Calculated properties

Ru at the Σ11 (113)[1-10] symmetric tilt grain boundary in fcc Ir, substituting for Ir, 1.17 solute atoms per nm² by PBEsol+SOC + Landauer transport (remark: the same calculation in r2SCAN missed its lab check on pure metals' clean boundaries; the solute hardly binds there; the solute's site lies off the boundary plane; may not be converged) => impurity-induced excess boundary resistance (resistance × area) 0.010 fΩ m², RA 0.339 fΩ m², R̄ 39.6 %, ballistic Landauer conductance per unit area 1.170 ×10¹⁵ S/m²
Cl at the Σ27 (115)[1-10] symmetric tilt grain boundary in fcc Cu, substituting for Cu, 1.0 solute atoms per nm² by PBEsol + Landauer transport (remark: the same calculation in r2SCAN missed its lab check on pure metals' clean boundaries; may depend on the cell's size; the solute changed the boundary's structure; may not be converged; the boundary changed form in its last relaxation) => impurity-induced excess boundary resistance (resistance × area) 0.133 fΩ m², RA 0.255 fΩ m², R̄ 22.4 %, ballistic Landauer conductance per unit area 0.8788 ×10¹⁵ S/m²